Computed values

Crystal & Space group & Case & Functional & Remark & Result \\
\hline
InGaZnO$_4$ (amorphous, low density, 5.24 g/cm³) & - & O atom (bonded to 1 In, 1 Ga and 1 Zn; 3.68 Å from the defect) at an O vacancy holding two H (charge +2; as one H on metal and a hydroxyl; the missing O was bonded to 2 Ga and 1 Zn; nearest metals Ga at 1.9 Å, Ga at 1.9 Å, Zn at 2.6 Å, In at 3.6 Å and Ga at 3.8 Å) & HSE06 on r2SCAN geometries & such values missed their lab check; a learned potential made the glass & ¹⁷O quadrupole coupling C_Q (eQV_zz/h) 6.68 MHz \\
rearranged form of amorphous SiO2 with F & - & one impact of a neutral 35 eV Ar atom, incident along the normal, aimed at a point 0.1 Å from the middle of the widest gap between the top atoms, on a line that passes 1.84 Å from F 0.5 Å below the top and 1.56 Å from O 1.2 Å below the top, slab at 0 K, depths below the host's highest atom, negative above it & r2SCAN molecular dynamics & the total energy wasn't well conserved; one trajectory, not a mean; a learned potential made the glass & E$_{kin}$ of the projectile at 33 fs 26.45 eV; E$_{kin}$ of the projectile at 38.9 fs 23.62 eV; E$_{kin}$ of the projectile at 48.6 fs 9.16 eV; E$_{kin}$ of the projectile at 76.9 fs 1.32 eV; E$_{kin}$ of the projectile at 207.7 fs 1.28 eV; E$_{kin}$ of the projectile at 318.2 fs 1.43 eV \\
beta-Ga2O3 & C2/m & N on O's site next to interstitial H, in its lowest form at each charge & DD-r2SCAN & the pair may not be bound; not checked against measurements & trace of the relaxation volume tensor for q = +2, E$_F$ at the VBM 5.9 Å³; V$_{rel}$ (q = +2, E$_F$ = CBM) 20.2 Å³; linear strain dependence of the formation energy under in-plane biaxial tension on (001), defect charge +2, Fermi level pinned at the valence band edge -240 meV/%; strain coefficient of the formation energy for uniaxial stress along [100], tension positive, charge state q = +2, E$_F$ = VBM -126 meV/% \\
diamond cubic Si & Fd-3m & Au on Si's site next to N on Si's site, charge 0, spin 1, about C3v symmetry, nucleus: Au with 3 Si at 2.41 Å, part of the defect and with the most spin & PBEsol on HSE06 geometries & transition-metal guests' couplings missed their lab check; the ground state is unsure; the orbital term is left out, and may be large & isotropic hyperfine parameter a for ¹⁹⁷Au -19.6 MHz; dipolar part T of the ¹⁹⁷Au hyperfine coupling (A∥ = a$_{iso}$ + 2T) -8.85 MHz \\
the gas-phase dissociation RhHCl⁻ → RhCl⁻ + H & - & - & ωB97M-V//ωB97X-D3(BJ) & not checked against measurements; spin-contaminated & fragmentation energy at 0 K 3.16 eV \\
initially bare cubic TaN(100), after adsorbing 5.2 Cl per nm² & - & reaction 1/2 Cl2(g) → Cl(surface), 0.77 nm² cell & rev-vdW-DF2//r2SCAN+rVV10 & not checked against measurements; r2SCAN+rVV10's magnetism here may be an artefact; the starting surface has a lower form & cumulative average reaction energy up to this coverage, starting from zero -2.69 eV; avg. reaction energy, initial coverage 2.6 nm⁻², final coverage as stated -2.61 eV \\
single C atom inserted into amorphous Ta$_4$N$_5$ & - & not ZPE-corrected, mean across cells & RPBE on rescaled r2SCAN geometries & not checked against measurements; the glass itself settled at a site, which makes this unsure; a learned potential made the glass & solution energy at the most stable site (per atom, from diamond) 0.19 eV \\
InP(100)-(2×2), ending in P dimers with one H each & - & etch step *In + *PH2 + HF(g) → *In-F + PH3(g) (HF turning PH2 into PH3; once the site has reacted with 1 HF), in-plane supercell area: 1.39 nm2 & HSE06-D3(BJ)//r2SCAN+rVV10 & not checked against measurements; a better way to the gas may need less; a spin crossing wasn't calculated; its electronic state is in doubt & overall energy barrier, desorption included (largest energy rise from any state to any later state) 3.04 eV \\
gaseous GaBr3 in the saturated vapor over solid Ga2Br6 & - & molecular crystal, space group P21/c, 2 formula units per primitive cell & r2SCAN-D4//rev-vdW-DF2 & the same calculation in rev-vdW-DF2 missed its lab check on differences between like compounds; melting and decomposition are ignored; a very soft mode may overstate the entropy and pressure & vapour-phase mole fraction at the temperature where the vapour pressure reaches 1 Torr 0.022 \\
OH-terminated amorphous Al$_2$O$_3$ (7.2 OH nm⁻²) & - & Cl atom (bonded to Hf; accepting an H bond from O; Cl-Hf 2.47 Å; one of 2 alike) of intact adsorbed HfCl4, surface coverage 0.90 nm⁻² & PBEsol ΔSCF on r2SCAN+rVV10 geometries & not checked against measurements; one small patch, and a learned potential made the glass; the surface is metastable, as it has a lower form; a bond of the surface opens & ΔBE(Cl 2p3/2) vs. Cl bonded to Hf in HfCl$_4$(g) -3.18 eV \\
shorted FeCAP made of (111)-oriented Pca21 Hf$_{0.5}$Zr$_{0.5}$O$_2$ and Ru(0001) electrodes & - & 6 cation planes thick, ordered alloy, hcp Ru strained to fit the film, abrupt single-domain model, polarization counted from cubic fluorite, with 1/2 O removed and 1/2 F added for each outermost cation at its top interface, polarized toward the top interface & PBEsol with a finer k-mesh on r2SCAN+rVV10 geometries & not checked against measurements; includes any change in the interface's reconstruction & energy change from the stoichiometric interface (relative to O2 and F2 at 0 K, uncorrected) -0.11 eV per O replaced \\
Hf & P6$_3$/mmc & I$_1$ stacking fault on (0001), normal strain of +3% across the plane (positive = tensile), σ$_⊥$ held at the resulting value and its work included & RPBE on r2SCAN geometries & not checked against measurements & fault energy per unit area 137 mJ/m² \\
CH$_2$CHCH adsorbate on PtSi(011) with Si termination, indexed with axes b < a < c & - & - & optB88-vdW//rev-vdW-DF2 & the same calculation in rev-vdW-DF2 missed its lab check & E$_{form}$ using CH$_4$ gas and H$_2$ gas as references 1.95 eV \\
loss of neutral NH$_2$ on electron ionization of gas-phase Te(NH$_2$) to leave Te⁺ and 2 free electrons & - & - & ωB97M-V//ωB97X-D3(BJ) & not checked against measurements & thermodynamic threshold energy at 0 K 11.23 eV \\
amorphous mixed oxide of indium, gallium and zinc in the atomic proportions 3:2:1 & - & In atom (neighbours O at 2.14, 2.15, 2.15, 2.19, 2.25 and 2.27 Å; nearest metal Zn at 2.97 Å; 2.95 Å from the defect) at interstitial H (charge 0; as H on metal; nearest metals Zn at 1.7 Å, Ga at 2.5 Å, In at 2.8 Å, Ga at 2.9 Å and In at 2.9 Å) & DFT (r2SCAN) & a learned potential made the glass; this method's Ga and In couplings were 30 to 70% too small in two measured radicals; the isotropic part lacks core polarization; this form is never the stable one in HSE06 & a$_{iso}$(¹¹⁵In) -50.3 MHz; principal value of A(¹¹⁵In) with the smallest magnitude -49.5 MHz; principal hyperfine parameter A$_{ii}$ of ¹¹⁵In (second largest in magnitude) -49.7 MHz; largest-magnitude eigenvalue of the In-115 hyperfine matrix -51.8 MHz \\
substrate-free HfO$_2$ film with a thickness of 6 cation layers, cut parallel to the (010) plane of the polar Pca21 crystal & - & polar axis ∥ c, double-sided NH$_3$ adsorption at 1 per 26 Å² per face & r2SCAN+rVV10 & not checked against measurements & mean cation–NH$_3$ bond distance for 1-fold coordinated NH$_3$ at the surface 2.30 angstrom; average Bader charge of surface NH$_3$ bonded to 1 cation 0.07 e; average bond length d$_{avg}$ of surface O coordinated to 2 metal atoms 2.00 angstrom; mean QTAIM charge of surface O with 2 nearest-neighbour cations -1.26 e; average bond length d$_{avg}$ of surface O coordinated to 4 metal atoms 2.21 angstrom; mean QTAIM charge of surface O with 4 nearest-neighbour cations -1.36 e \\
(11-26) twin GB in MoP (WC prototype) & - & - & LAK + Landauer transport & the same calculation in r2SCAN missed its lab check on pure metals' clean boundaries & AR 1.78 fΩ m²; average probability of electron reflection 56.0 %; G/A (Landauer) 0.3154 ×10¹⁵ S/m² \\
4H-SiC & P63mc & C on Si's site next to interstitial H, on the hexagonal site of Si, net spin 0 μB at charge +1 and 1 μB at charge 0, in a metastable form at charge +1 & HISS & such values missed their lab check & vertical photoluminescence energy for electron capture at charge +1 1.68 eV; vertical absorption energy for exciting an electron from the defect at charge 0 to the conduction band 2.43 eV; vertical emission energy for radiative capture of a hole by the defect in charge state 0 1.25 eV; vertical optical ionization energy, hole to the valence band, initial charge state +1 2.00 eV \\
Sn on Si's site in free-standing monolayer MoSi2N4 & - & - & dielectric-dependent range-separated hybrid r2SCAN & an unsure charge correction; such values missed their lab check & ε(2−/1−) − E$_v$ 2.02 eV; E$_c$ − ε(2−/1−) 0.83 eV; vacuum-aligned ε(-1/-2) -4.01 eV \\
electron-induced heterolytic cleavage SnFBr → SnF⁺ + Br⁻ in the gas phase & - & - & ωB97M-V//ωB97X-D3(BJ) & not checked against measurements & thermodynamic threshold energy at 0 K 7.38 eV \\
an isolated pair of neutral Tl and Pb atoms & - & lowest electronic state found & scalar-relativistic r2SCAN & - & HOMO energy at 1.6 Å -4.92 eV; HOMO energy at 1.8 Å -4.62 eV; HOMO energy at 2 Å -4.38 eV; HOMO energy at 2.2 Å -4.17 eV; HOMO energy at 2.4 Å -4.38 eV; HOMO energy at 2.6 Å -4.53 eV \\
gas-phase ion-pair formation e⁻ + GeMe3(NCO) → GeMe3⁺ + NCO⁻ + e⁻ & - & - & B2GP-PLYP-D3(BJ)//ωB97X-D3(BJ) & not checked against measurements & thermodynamic threshold energy at 0 K 7.35 eV \\
third intermediate in the aqueous cleavage of the Si-N bond of Si(NH2)(OH)2-NHSiH3 (a cluster model of silicon nitride) by acid hydrolysis with H3O⁺ & - & 3 further explicit waters, etchant at 1 mol/L, associative path; at this point: adduct & ωB97M-V/SMD//B3LYP-D4 & - & Wiberg bond index of the Si–N bond to the leaving group 0.42; IAO net charge q(Si) of the central atom 1.84 e; IAO partial charge of the leaving nitrogen atom -0.93 e \\
CHC adspecies on the Al termination of CuAl$_2$(001) (theta phase) & - & - & rev-vdW-DF2 & the surface itself rearranges & shortest C–Al bond length between adsorbate and surface 2.00 angstrom; intra-adsorbate C–C bond length 1.41 angstrom; length of the C–H bond in the adsorbed state 1.11 angstrom \\